{"compound": "4H-carborundum", "system": "mercury on the silicon site (Hg_Si), at the h site of Si, total magnetic moment 3 μ_B for q = +1 and 2 μ_B for q = 0", "method": "r²SCAN", "remark": "this method missed its lab check", "(+/0) level relative to the valence band maximum [eV]": 0.27, "(+/0) level's depth below the conduction band minimum [eV]": 2.33}
{"compound": "the reaction Ru(C2H5)Cp(CO)2* → Ru(CH3CH)Cp(CO)2* + H* on Ru(0001) precovered with 3.1 C2H5 per nm²", "system": "1.59 nm² cell", "method": "RPBE//rev-vdW-DF2", "remark": "the barrier may be too high, as the path starts above the reactants' lowest state; the reactant is unbound in this method, so this means little", "intrinsic activation energy of the surface step, from the adsorbed reactant [eV]": 0.87}